1. NaCa3SbO6 (R-3c): r²SCAN average Bader charge of Na 0.85 e, average Bader charge of Ca 1.60 e, average Bader charge of Sb 2.96 e, average Bader charge of O -1.43 e
2. CaF8Na2Pu (I-4m2): r2SCAN+U average Bader charge of Na 0.91 e, average Bader charge of Ca 1.70 e, average Bader charge of Pu 2.79 e, average Bader charge of F -0.79 e
3. CrF6Mg (R-3): r2SCAN+U average Bader charge of Mg 1.81 e, average Bader charge of Cr 2.37 e, average Bader charge of F -0.70 e
4. AgGa2Mg3 (P4/mmm): r²SCAN average Bader charge of Mg 1.55 e, average Bader charge of Ag -1.62 e, average Bader charge of Ga -1.52 e
5. As2MnNi (Pmn21): r²SCAN average Bader charge of Mn 0.87 e, average Bader charge of Ni 0.11 e, average Bader charge of As -0.49 e
6. CuMnO6Sr3 (C2/c): r2SCAN+U average Bader charge of Sr 1.59 e, average Bader charge of Cu 1.07 e, average Bader charge of Mn 1.95 e, average Bader charge of O -1.30 e
7. YCuZnIn (F-43m): r²SCAN average Bader charge of Y 1.52 e, average Bader charge of Cu -0.72 e, average Bader charge of Zn -0.54 e, average Bader charge of In -0.26 e
8. Ir2La2Mg (Immm): r²SCAN average Bader charge of La 1.35 e, average Bader charge of Mg 1.42 e, average Bader charge of Ir -2.06 e
9. Ga2Gd3HgMg3 (P-62m): r²SCAN average Bader charge of Gd 1.34 e, average Bader charge of Mg 1.36 e, average Bader charge of Hg -3.11 e, average Bader charge of Ga -2.49 e
10. Ba2PbSbAs (P21/m): r2SCAN+rVV10 average Bader charge of Ba 1.29 e, average Bader charge of Pb -0.08 e, average Bader charge of Sb -0.99 e, average Bader charge of As -1.52 e
11. CuFe3O16P4 (Pm): r2SCAN+U average Bader charge of Cu 1.40 e, average Bader charge of Fe 2.03 e, average Bader charge of P 3.88 e, average Bader charge of O -1.44 e
12. Br7STa3 (Cm): r2SCAN+rVV10 average Bader charge of Ta 1.59 e, average Bader charge of S -0.92 e, average Bader charge of Br -0.55 e
13. CaLaIn2 (P4/mmm): r²SCAN average Bader charge of Ca 1.31 e, average Bader charge of La 1.18 e, average Bader charge of In -1.24 e
14. Cs2KInAs2 (Ibam): r2SCAN+rVV10 average Bader charge of Cs 0.70 e, average Bader charge of K 0.72 e, average Bader charge of In 0.64 e, average Bader charge of As -1.38 e
15. Gd3Mg3CuGa2 (P-62m): r²SCAN average Bader charge of Gd 1.30 e, average Bader charge of Mg 1.29 e, average Bader charge of Cu -2.98 e, average Bader charge of Ga -2.40 e
16. Mn3Pt12Sc (P4/mmm): r²SCAN average Bader charge of Sc 1.72 e, average Bader charge of Mn 1.12 e, average Bader charge of Pt -0.42 e
17. Nd3Ni6Si2 (Im-3m): r²SCAN average Bader charge of Nd 1.26 e, average Bader charge of Ni -0.45 e, average Bader charge of Si -0.49 e
18. Fe13Si3 (Pm-3m): r²SCAN average Bader charge of Fe 0.05 e, average Bader charge of Si -0.23 e
19. Cu6OF11 (P1): r²SCAN average Bader charge of Cu 1.44 e, average Bader charge of O -0.88 e, average Bader charge of F -0.71 e
20. Cr2Na2S6Sn (C2/m): r²SCAN average Bader charge of Na 0.87 e, average Bader charge of Cr 1.43 e, average Bader charge of Sn 1.71 e, average Bader charge of S -1.05 e
21. AgCa2Ge3 (Fmmm): r²SCAN average Bader charge of Ca 1.42 e, average Bader charge of Ag -0.62 e, average Bader charge of Ge -0.74 e
22. AsCoO6V (P-31c): r2SCAN+U average Bader charge of Co 1.52 e, average Bader charge of V 2.39 e, average Bader charge of As 2.90 e, average Bader charge of O -1.13 e
23. In3ZnZr12 (P4/mmm): r²SCAN average Bader charge of Zr 0.49 e, average Bader charge of Zn -1.37 e, average Bader charge of In -1.49 e
24. AuPdZr2 (Pmc21): r²SCAN average Bader charge of Zr 1.64 e, average Bader charge of Pd -1.53 e, average Bader charge of Au -1.75 e